Computed values

compound & symmetry & case & method & result \\
\hline
Al₂As₃Ga (11-20) & P3m1 & d_slab = 4.0 Å & r2SCAN+D4 & electron affinity 3.7 eV \\
rutile-type O₂Ru & - & neutral missing ruthenium atom, 24-atom supercell at +1% equibiaxial strain parallel to (001), Ru-rich growth conditions & PET-OMAD-S (machine-learned potential) & formation energy 3.2 eV \\
Mo₃S₄Se₄Ta & P3m1 & neutral missing selenium atom (site 2 of 4), 36 atoms per supercell & rev-vdW-DF2 & mean outward shift of the defect site's first shell of neighbours -0.011 Å; largest shift of a host atom 0.048 Å \\
Ge₃N₈Si₃ & R-3m & - & revPBE & volume 9 Å³ per atom \\